crystal  space group  system  functional  remark  result  expt.
TiNbO₄(100) surface  I4̄m2, #119  slab thickness = 3.9 Å  RPBE  doubtful: it includes the strain energy of another functional's geometry  surface formation energy 0.39 J/m²  -
cuprite Cu₂O(111) surface  -  slab thickness = 10.0 Å  DFT (PBE)  -  electron affinity χ 4.30 eV  Cu2O (Pn-3m): electron affinity = 3.1 eV (approximate value)
Cd₂AsCl(112̄0) surface  P3m1, #156  slab thickness = 4.4 Å  revPBE+D3(BJ)  -  electron affinity χ 3.42 eV  -
CoPtAl₂(001) surface  P2₁, #4  slab thickness = 14.2 Å  DFT (PBEsol)  -  D(E) averaged from about 0.2 eV below to about 0.2 eV above EF 0.646 states/eV per atom; spin polarisation near the Fermi level -12.93 %; highest spin magnetic moment among all atomic sites 0.554 μB  -
Li₄AgInSn₂  R3̄m, #166  -  DFT (PBEsol)  -  D(E) averaged from about 0.4 eV below to about 0.4 eV above EF 0.278 states/eV per atom  -
RuNiSi₂(110) surface  P4/mmm, #123  slab thickness = 6.2 Å  PET-OMat-S (machine-learned potential)  -  surface formation energy 0.95 J/m²  -
orthorhombic BaBr₂(001) surface  -  slab thickness = 4.9 Å  PBEsol+D3(BJ)  -  ionization energy 7.32 eV  -
In₃AsSb₂(100) surface  I4̄m2, #119  slab thickness = 9.2 Å  HSE03  -  electron affinity χ 3.91 eV  -